DFT results

| crystal | symmetry | system | method | cell volume per atom [Å³/atom] |
|---|---|---|---|---|
| Pb3MoO6 | C2/m | - | MS2 | 15.1 |
| TiBi | P63/mmc | optimized from the NiAs prototype | DFT-r2SCAN | 23.9 |